Simulation summary

With r2SCAN+rVV10 with HSE06 band edges, we obtain for LiCl (100) grown on CaPtO3 (110) a valence band offset of LiCl with respect to CaPtO3 of -0.932 eV and a conduction band offset of LiCl with respect to CaPtO3 of 3.85 eV.
With r2SCAN+rVV10 with HSE06 band edges, we obtain for MgS (100) grown on AlInP2 (112) [zincblende (110)], coincidence cell 3 a valence band offset of MgS with respect to AlInP2 of -1.24 eV and a conduction band offset of MgS with respect to AlInP2 of 0.411 eV.
Calculations on tetragonal BaTiO3 (110) grown on NbBO4 (100) with r2SCAN+rVV10 with HSE06 band edges yield a valence band offset of BaTiO3 with respect to NbBO4 of -0.361 eV and a conduction band offset of BaTiO3 with respect to NbBO4 of -1.38 eV.
Calculations on R-3c Al2O3(11-23) on Fm-3m MnS(100) with r2SCAN+rVV10 with HSE06 band edges yield a valence band offset of Al2O3 with respect to MnS of -3.29 eV and a conduction band offset of Al2O3 with respect to MnS of 2.09 eV.
With r2SCAN+rVV10 with HSE06 band edges, we obtain for BaS (100) grown on Si2CN4 (100) a valence band offset of BaS with respect to Si2CN4 of 0.157 eV and a conduction band offset of BaS with respect to Si2CN4 of -2.55 eV.
With r2SCAN+rVV10 with HSE06 band edges, we obtain for Pm-3m SrTiO3(110) on Pnma GdScO3(100) (remark: 4f levels left out) a valence band offset of SrTiO3 with respect to GdScO3 of 0.212 eV and a conduction band offset of SrTiO3 with respect to GdScO3 of -2.74 eV.
Calculations on TiPtGe (110) grown on cubic ZrO2 (110) with r2SCAN+rVV10 with HSE06 band edges yield a valence band offset of TiPtGe with respect to ZrO2 of 3.27 eV and a conduction band offset of TiPtGe with respect to ZrO2 of -0.221 eV.
Calculations on P-4m2 CdZnTe2(100) [zincblende (110)] on R-3m RbLaO2(10-14) with r2SCAN+rVV10 with HSE06 band edges yield a valence band offset of CdZnTe2 with respect to RbLaO2 of 0.751 eV and a conduction band offset of CdZnTe2 with respect to RbLaO2 of -2.47 eV.
Calculations on BaF2 (111) grown on BaSiO3 (001) with r2SCAN+rVV10 with HSE06 band edges yield a valence band offset of BaF2 with respect to BaSiO3 of -1.96 eV and a conduction band offset of BaF2 with respect to BaSiO3 of 0.414 eV.
Calculations on BaO (100) grown on Ba3Nb2O8 (01-12) with r2SCAN+rVV10 with HSE06 band edges yield a valence band offset of BaO with respect to Ba3Nb2O8 of 2.40 eV and a conduction band offset of BaO with respect to Ba3Nb2O8 of -0.565 eV.
With r2SCAN+rVV10 with HSE06 band edges, we obtain for TlSe (110) grown on TlInSe2 (110) a valence band offset of TlSe with respect to TlInSe2 of 0.197 eV and a conduction band offset of TlSe with respect to TlInSe2 of -0.229 eV.
With r2SCAN+rVV10 with HSE06 band edges, we obtain for LiCl (100) grown on NiCl2 (0001) a valence band offset of LiCl with respect to NiCl2 of 0.273 eV and a conduction band offset of LiCl with respect to NiCl2 of 3.93 eV.
Calculations on InN (0001)A grown on V2O5 (001) with r2SCAN+rVV10 with HSE06 band edges yield a valence band offset of InN with respect to V2O5 of 1.04 eV and a conduction band offset of InN with respect to V2O5 of -1.11 eV.
With r2SCAN+rVV10 with HSE06 band edges, we obtain for CdF2 (111) grown on Si2N2O (010) a valence band offset of CdF2 with respect to Si2N2O of -3.22 eV and a conduction band offset of CdF2 with respect to Si2N2O of -4.64 eV.
Calculations on P-3m1 MgI2(0001) on R-3m Sr2NI(0001) with r2SCAN+rVV10 with HSE06 band edges yield a valence band offset of MgI2 with respect to Sr2NI of -0.587 eV and a conduction band offset of MgI2 with respect to Sr2NI of 0.752 eV.
Calculations on TaBO4 (100) grown on NbBO4 (100) with r2SCAN+rVV10 with HSE06 band edges yield a valence band offset of TaBO4 with respect to NbBO4 of -0.124 eV and a conduction band offset of TaBO4 with respect to NbBO4 of 0.865 eV.
Calculations on R-3m CdCl2(0001) on R-3m Bi2GeTe4(0001) with r2SCAN+rVV10 with HSE06 band edges yield a valence band offset of CdCl2 with respect to Bi2GeTe4 of -3.65 eV and a conduction band offset of CdCl2 with respect to Bi2GeTe4 of 0.866 eV.
With r2SCAN+rVV10 with HSE06 band edges, we obtain for BeF2 (10-10) grown on InBO3 (10-11), coincidence cell 2 a valence band offset of BeF2 with respect to InBO3 of -2.76 eV and a conduction band offset of BeF2 with respect to InBO3 of 3.55 eV.
With r2SCAN+rVV10 with HSE06 band edges, we obtain for Fm-3m LiF(100) on Pm-3m SrTiO3(100) a valence band offset of LiF with respect to SrTiO3 of -2.78 eV and a conduction band offset of LiF with respect to SrTiO3 of 5.73 eV.
Calculations on cubic ZnS (110) grown on BaWO4 (001) with r2SCAN+rVV10 with HSE06 band edges yield a valence band offset of ZnS with respect to BaWO4 of 2.48 eV and a conduction band offset of ZnS with respect to BaWO4 of -0.334 eV.
Calculations on Ag2MoO4 (111) grown on MoSe2 (0001) with r2SCAN+rVV10 with HSE06 band edges yield a valence band offset of Ag2MoO4 with respect to MoSe2 of -0.120 eV and a conduction band offset of Ag2MoO4 with respect to MoSe2 of 1.97 eV.
With r2SCAN+rVV10 with HSE06 band edges, we obtain for Pnma Sr2Sn(100) on I-42d CuInS2(103) a valence band offset of Sr2Sn with respect to CuInS2 of 0.357 eV and a conduction band offset of Sr2Sn with respect to CuInS2 of -0.304 eV.
With r2SCAN+rVV10 with HSE06 band edges, we obtain for Fm-3m CaS(100) on P63/m LaBr3(10-10), fit 2 a valence band offset of CaS with respect to LaBr3 of 2.34 eV and a conduction band offset of CaS with respect to LaBr3 of 1.33 eV.
Calculations on MgI2 (0001) grown on Rb2PtS2 (011) with r2SCAN+rVV10 with HSE06 band edges yield a valence band offset of MgI2 with respect to Rb2PtS2 of -3.16 eV and a conduction band offset of MgI2 with respect to Rb2PtS2 of -1.43 eV.
With r2SCAN+rVV10 with HSE06 band edges, we obtain for Cmc21 Bi2GeO5(100) on Pm-3m SrMnO3(100) a valence band offset of Bi2GeO5 with respect to SrMnO3 of -0.419 eV and a conduction band offset of Bi2GeO5 with respect to SrMnO3 of 1.16 eV.
Calculations on YTaO4 (001) grown on tetragonal HfO2 (100) with r2SCAN+rVV10 with HSE06 band edges yield a valence band offset of YTaO4 with respect to HfO2 of -0.851 eV and a conduction band offset of YTaO4 with respect to HfO2 of -1.52 eV.
Calculations on KCl (100) grown on Cu3AsS4 (110) with r2SCAN+rVV10 with HSE06 band edges yield a valence band offset of KCl with respect to Cu3AsS4 of -1.99 eV and a conduction band offset of KCl with respect to Cu3AsS4 of 3.63 eV.
Calculations on NaBr (100) grown on Ba2NF (10-14) with r2SCAN+rVV10 with HSE06 band edges yield a valence band offset of NaBr with respect to Ba2NF of -2.82 eV and a conduction band offset of NaBr with respect to Ba2NF of 0.682 eV.
Calculations on Fm-3m CaF2(111) on Fm-3m CaS(100) with r2SCAN+rVV10 with HSE06 band edges yield a valence band offset of CaF2 with respect to CaS of -4.29 eV and a conduction band offset of CaF2 with respect to CaS of 1.81 eV.
Calculations on Fm-3m CaO(100) on P-3m1 La2O3(0001), fit 2 with r2SCAN+rVV10 with HSE06 band edges yield a valence band offset of CaO with respect to La2O3 of 0.327 eV and a conduction band offset of CaO with respect to La2O3 of 0.365 eV.
With r2SCAN+rVV10 with HSE06 band edges, we obtain for Pnma SrZrO3(101) on Fd-3m Si(100) a valence band offset of SrZrO3 with respect to Si of -3.43 eV and a conduction band offset of SrZrO3 with respect to Si of 0.760 eV.
Calculations on Pnma YCrO3(001) on Pnma LaCrO3(001), fit 2 with r2SCAN+rVV10 with HSE06 band edges yield a valence band offset of YCrO3 with respect to LaCrO3 of 0.180 eV and a conduction band offset of YCrO3 with respect to LaCrO3 of 0.206 eV.